With PW91, we obtain for L12 AgPt$_3$ (uniaxial [001] strain of -4.5%) a density of states within about 0.2 eV of the Fermi level of 0.903 states/eV per atom and a mean Fermi velocity of 4.182 10⁵ m/s.

Calculations on ordered Hg$_{0.75}$Zn$_{0.25}$ (space group Pm-3m) with PBE yield a density of states within about 0.2 eV of the Fermi level of 0.329 states/eV per atom.

With WC, we obtain for PtNiGe2 (space group Pmn21) (-1% biaxial strain in the (001) plane) a density of states within about 0.2 eV of the Fermi level of 0.345 states/eV per atom, an energy relative to the unstrained cell of 2.481 meV/atom and a mean in-plane stress, positive in tension of -2.431 GPa.

Calculations on ordered Sn$_{0.5}$Ge$_{0.25}$Si$_{0.25}$ (space group Pmm2) (ε$_{biax}$ = +3% in the (001) plane, all other strains zero) with LDA (remark: doubtful) yield a density of states within about 0.2 eV of the Fermi level of 0.092 states/eV per atom.

With PBE, we obtain for Pt4Pd (space group R-3m) a density of states within about 0.2 eV of the Fermi level of 1.888 states/eV per atom, a shear modulus (Hill average) of 52.94 GPa, a Young's modulus (Hill average) of 147.5 GPa, an elastic constant C11 of 319.5 GPa, an elastic constant C12 of 193.8 GPa and an elastic constant C13 of 182.3 GPa.

Calculations on Pt$_3$IrAl$_4$ (space group R3) with PBE yield a density of states within about 0.2 eV of the Fermi level of 0.458 states/eV per atom.

Calculations on Fe4Co3Pt (space group Cmmm) with LAK yield a density of states within about 0.2 eV of the Fermi level of 0.630 states/eV per atom, a spin polarisation near the Fermi level of -60.16 % and a largest spin moment on one atom of 3.189 μB.

With rev-vdW-DF2, we obtain for AgAuB2C2 (space group P-3m1) a density of states within about 0.2 eV of the Fermi level of 0.235 states/eV per atom.